Simulation summary

hafnon (hafnium(IV) silicate), Co incorporated on the Hf sublattice (Co_Hf), charge -2, spin 3/2, about Cs symmetry, nucleus: Co with 6 O at 2.05 to 2.33 Å, part of the defect and with the most spin by DFT-HSE06 (remark: transition-metal guests' couplings missed their lab check; the orbital term is left out, and may be large) → cobalt-59 hyperfine interaction tensor eigenvalue closest to zero -158 MHz, intermediate-magnitude principal value of the ⁵⁹Co hyperfine tensor -170 MHz, principal value of A(⁵⁹Co) with the largest absolute value -201 MHz, core spin-polarization correction to the ⁵⁹Co isotropic hyperfine parameter a_iso -243 MHz
argutite (germanium oxide), Co incorporated on the Ge sublattice (Co_Ge), charge -2, spin 3/2, about D2h symmetry, nucleus: Co with 6 O at 2.01 Å, part of the defect and with the most spin by DFT-HSE06 (remark: transition-metal guests' couplings missed their lab check; the orbital term is left out, and may be large) → cobalt-59 hyperfine interaction tensor eigenvalue closest to zero -123 MHz, intermediate-magnitude principal value of the ⁵⁹Co hyperfine tensor -153 MHz, principal value of A(⁵⁹Co) with the largest absolute value -236 MHz, core spin-polarization correction to the ⁵⁹Co isotropic hyperfine parameter a_iso -231 MHz